Simulation summary

EAM (force field) predicts that Ti4Al3 intermetallic in #191 (remark: doubtful: it relaxed to a cell whose proportions differ from the given one's by over 8%) has a shear modulus (Hill average) of 43.84 GPa, a Young's modulus (Hill average) of 117.5 GPa, an elastic constant C11 of 189.2 GPa, an elastic constant C12 of 86.63 GPa, an elastic constant C13 of 83.01 GPa and an elastic constant C33 of 220.0 GPa.

MACE-MPA-0 (machine-learned potential) predicts that Mo2RuAl3 in P63/mmc has a shear modulus (Hill average) of 79.43 GPa, a Young's modulus (Hill average) of 207.9 GPa, an elastic constant C11 of 264.1 GPa, an elastic constant C12 of 106.6 GPa, an elastic constant C13 of 141.5 GPa and an elastic constant C33 of 353.7 GPa.

SevenNet-0 (machine-learned potential) gives AlCoRhNi in Pmmm a shear modulus (Hill average) of 54.58 GPa, a Young's modulus (Hill average) of 147.4 GPa, a Poisson's ratio (Hill average) of 0.350, a longitudinal speed of sound in a polycrystal of 5.327 km/s, a transverse speed of sound in a polycrystal of 2.557 km/s and an elastic Debye temperature of 370.7 K.

DFT-LDA predicts that cesium scandium cadmium iodide (CsScCdI6) in #149 has a shear modulus (Hill average) of 4.09 GPa, a Young's modulus (Hill average) of 11.15 GPa, an elastic constant C11 of 24.32 GPa, an elastic constant C12 of 12.49 GPa and an elastic constant C13 of 12.09 GPa.

PET-OMat-S (machine-learned potential) predicts that Zn2Cu4Ge2Se5S3 in #1 has a shear modulus (Hill average) of 29.11 GPa, a Young's modulus (Hill average) of 75.76 GPa, a highest zone-centre vibration of the computed cell of 328.3 cm⁻¹, a Poisson's ratio (Hill average) of 0.301, a longitudinal speed of sound in a polycrystal of 4.520 km/s and a transverse speed of sound in a polycrystal of 2.410 km/s.

PET-OMAD-S (machine-learned potential) gives Al4SbBi3 in P-43m a shear modulus (Hill average) of 24.15 GPa, a Young's modulus (Hill average) of 60.04 GPa, an elastic constant C11 of 61.05 GPa, an elastic constant C12 of 27.91 GPa, an elastic constant C44 of 31.09 GPa and a Poisson's ratio (Hill average) of 0.243.

PET-MAD-S 1.6 (machine-learned potential) predicts that SnIn2Cu3Au3Pd3 in #2 has a shear modulus (Hill average) of 34.53 GPa, a Young's modulus (Hill average) of 94.56 GPa, a highest zone-centre vibration of the computed cell of 193.1 cm⁻¹, an energy of mixing from PdAuCuIn and PdAuCuSn in the Pmmm structure of 1.273 meV/atom, a Poisson's ratio (Hill average) of 0.369 and a longitudinal speed of sound in a polycrystal of 3.660 km/s.

DFT (PBEsol) predicts that GaTlCl3F3 in #1 has a shear modulus (Hill average) of 15.94 GPa, a Young's modulus (Hill average) of 38.59 GPa, a highest zone-centre vibration of the computed cell of 501.4 cm⁻¹, an energy of mixing from TlGaF6 and TlGaCl6 in the R-3 structure of 25.35 meV/atom, a Poisson's ratio (Hill average) of 0.211 and a longitudinal speed of sound in a polycrystal of 3.018 km/s.

PET-MAD-S 1.6 (machine-learned potential) gives Hg3STeSe in #9 a shear modulus (Hill average) of 13.23 GPa, a Young's modulus (Hill average) of 36.21 GPa, a highest zone-centre vibration of the computed cell of 245.6 cm⁻¹, an energy of mixing from Hg3SSe2 and Hg3STe2 in the Cc structure of 3.308 meV/atom, a Poisson's ratio (Hill average) of 0.369 and a longitudinal speed of sound in a polycrystal of 2.876 km/s.

PET-OMAD-S (machine-learned potential) predicts that Cs2PdTe2 in Immm has a shear modulus (Hill average) of 7.42 GPa, a Young's modulus (Hill average) of 19.93 GPa, a Poisson's ratio (Hill average) of 0.343, a longitudinal speed of sound in a polycrystal of 2.353 km/s, a transverse speed of sound in a polycrystal of 1.149 km/s and an elastic Debye temperature of 115.2 K.

MACE-MPA-0 (machine-learned potential) predicts that Sc2SbSe in #123 has a shear modulus (Hill average) of 42.12 GPa, a Young's modulus (Hill average) of 104.0 GPa, an elastic constant C11 of 114.1 GPa, an elastic constant C12 of 64.95 GPa, an elastic constant C13 of 15.61 GPa and an elastic constant C33 of 168.7 GPa.

vdW-DF2 gives NaSrCdBi in F-43m a shear modulus (Hill average) of 8.97 GPa, a Young's modulus (Hill average) of 23.76 GPa, an elastic constant C11 of 44.28 GPa, an elastic constant C12 of 11.71 GPa, an elastic constant C44 of 5.88 GPa and a Poisson's ratio (Hill average) of 0.325.

DFT (PBEsol) gives zinc indium telluride (ZnIn2Te4) in #82 a shear modulus (Hill average) of 16.57 GPa, a Young's modulus (Hill average) of 41.81 GPa, an elastic constant C11 of 43.40 GPa, an elastic constant C12 of 24.11 GPa, an elastic constant C13 of 21.45 GPa and an elastic constant C33 of 42.77 GPa.

SevenNet-0 (machine-learned potential) gives TaBiSnBaO6 in #8 a shear modulus (Hill average) of 20.55 GPa, a Young's modulus (Hill average) of 56.00 GPa, a Poisson's ratio (Hill average) of 0.363, a longitudinal speed of sound in a polycrystal of 3.570 km/s, a transverse speed of sound in a polycrystal of 1.657 km/s and an elastic Debye temperature of 218.4 K.

MACE-MPA-0 (machine-learned potential) gives lutetium oxide (Lu4O) in #221 a shear modulus (Hill average) of 27.67 GPa, a Young's modulus (Hill average) of 72.06 GPa, an elastic constant C11 of 76.64 GPa, an elastic constant C12 of 52.83 GPa, an elastic constant C44 of 48.10 GPa and a Poisson's ratio (Hill average) of 0.302.

PET-OMAD-S (machine-learned potential) gives vanadium tungsten nitride (VWN2) in #189 a shear modulus (Hill average) of 194.6 GPa, a Young's modulus (Hill average) of 491.8 GPa, a highest zone-centre vibration of the computed cell of 665.2 cm⁻¹, a Poisson's ratio (Hill average) of 0.264, a longitudinal speed of sound in a polycrystal of 7.174 km/s and a transverse speed of sound in a polycrystal of 4.065 km/s.